First-principles data

1. ZrTi3Mo4Si8 (space group C2, monoclinic): DFT (PBEsol) lattice constant a 5.912 Å, lattice constant b 10.25 Å, lattice constant c 8.434 Å, density 5.851 g/cm³, mean distance to the nearest neighbour 2.563 Å, β of the conventional cell 110.5 °